DFT results

Crystal	Symmetry	Theory	Result
Sr4Nb3O10(PO4)	P1	DFT-r2SCAN	electron effective mass along the a axis 0.94 mₑ; effective mass of electrons normal to the (010) plane 42 mₑ
monoclinic Ba4Te3Br2	C2/m	r²SCAN+rVV10	b-axis electron effective mass 0.32 mₑ; electron effective mass at 2° from the a axis 0.59 mₑ; electron m* at 2° relative to the a–b plane normal 18 mₑ
monoclinic C5H7N9	Pc	r²SCAN+rVV10	effective electron mass at 3° to the c direction 3.3 mₑ; b-axis electron effective mass 5.9 mₑ; m_e* at 3° from the (100) plane normal 24 mₑ
monoclinic C2H4AgN5O5	Cc	r²SCAN+rVV10	c-axis electron effective mass 6.5 mₑ; electron effective mass along the a axis 36 mₑ
monoclinic Ca2YPaSb4	P2/m	r²SCAN+rVV10	m_e* (3° from [101]) 0.34 mₑ; b-axis electron effective mass 0.37 mₑ; m_e* (4° from [10−1]) 1.8 mₑ
SnVCl6	P-31c	r²SCAN+U+rVV10	ab-plane effective electron mass 1.2 mₑ; c-axis electron effective mass 0.84 mₑ
monoclinic CaMgSi2O6	C2/c	DFT-r2SCAN	electron m* at 10° relative to the a–b plane normal 0.47 mₑ; b-axis electron effective mass 0.48 mₑ; electron effective mass at 10° from the a axis 0.52 mₑ
orthorhombic SrSc2S4	Pnma	DFT-r2SCAN	b-axis electron effective mass 0.36 mₑ; c-axis electron effective mass 0.97 mₑ; electron effective mass along the a axis 1.5 mₑ